{"compound": "C11b-WSi2 (323) twin", "method": "PBEsol + spin-orbit coupling + Landauer transport", "remark": "the same calculation in r2SCAN missed its lab check on pure metals' clean boundaries; sensitive to the cell, as the crystal has few channels", "specific resistance [fΩ m²]": 13.8, "mean electron reflection probability [%]": 66.7, "Landauer conductance per area [×10¹⁵ S/m²]": 0.04839}